| Crystal | Space group | Case | Theory | Remark | Result |
|---|---|---|---|---|---|
| NiSi | Pnma, orthorhombic | Rh diffusion by exchange with a vacancy, Rh on an Si site next to an Si vacancy, the lowest-energy complex having Rh shifted to Ni's site, axis order b < a < c | RPBE on r2SCAN geometries | not checked against measurements; an upper bound; activation energies built on it missed their lab check | migration barrier Em (∥ [010]) 1.26 eV; upper-bound activation energy for migration in three dimensions 1.56 eV; energy of the highest solute–vacancy exchange transition state above the lowest-energy solute–vacancy pair 1.11 eV |
| PH3 adsorbed on Al/Cu-terminated θ-CuAl2(101) | - | - | r2SCAN+rVV10//rev-vdW-DF2 | the same calculation in rev-vdW-DF2 missed its lab check | adsorbate binding energy (negative = attractive) -0.78 eV |